According to LAK with a full core hole on r2SCAN geometries, an O atom (neighbours Zn at 1.92 Å (which has 4 O), Zn at 2.03 Å (4 O), In at 2.09 Å (6 O), In at 2.28 Å (6 O); 1.77 Å from the defect) at an O vacancy (charge +2; the missing O was bonded to 1 In, 1 Ga and 2 Zn; nearest metals Zn at 1.6 Å, In at 2.3 Å, Zn at 2.3 Å, Ga at 2.7 Å and In at 3.4 Å) in amorphous InGaZnO4 cooled from the melt at 270 K/ps (1 eV broadening, energies calibrated against the measured ZnO peak) (remark: such values missed their lab check; a learned potential made the glass) has an onset of the O K-edge absorption (where the cross-section reaches 0.25 Mb) of 531.78 eV, a centroid of the O K-edge absorption (over 528 to 548 eV) of 538.46 eV, a peak energy of the O K-edge absorption (1st of 2 peaks) of 533.6 eV and a peak energy of the O K-edge absorption (2nd of 2 peaks) of 537.0 eV.
At the r2SCAN on HSE06 geometries level, substitutional Sc on the Si site in low quartz (silica) (charge +1, spin 1, about C1 symmetry, nucleus: Si with 4 O at 1.61 to 1.66 Å, 1.66 Å from the atom with the most spin) (remark: a lower, rearranged state exists) shows a net spin on the atom (in its Voronoi cell) of -0.002 electrons.